Simulation summary

With r2SCAN, we obtain for B2SeS2 in P21/m a calculated minimum direct band gap of 2.22 eV. Experimentally, BI3 (P63/m) has a formation enthalpy of -37 kJ/mol. Calculations on BI3 in P63/m with r2SCAN yield a formation energy of -0.11 eV atom⁻¹. Calculations on PtCs2 in Pnma with r²SCAN+rVV10 yield a formation energy of -0.11 eV atom⁻¹. With r2SCAN, we obtain for LaMnON in R-3m a V/N of 15.0 Å³ per atom. With r2SCAN, we obtain for LaRb3F6 in P-31c a calculated density of 3.37 g cm⁻³, an E_hull (compound itself excluded from the hull) of 75 meV/atom and an atomisation energy per atom of 4.62 eV atom⁻¹. With r2SCAN, we obtain for ReTiCa2O6 in P21/c a calculated density of 5.95 g cm⁻³ and an atomisation energy per atom of 6.23 eV atom⁻¹. With r²SCAN+rVV10, we obtain for PbLi2F6 in R-3 a formation energy of -2.57 eV atom⁻¹. With HSEsol, we obtain for BiNaCs2Cl6 in Fm-3m a calculated minimum direct band gap of 4.79 eV, a calculated density of 3.73 g cm⁻³ and an E_hull (compound itself excluded from the hull) of -5 meV/atom.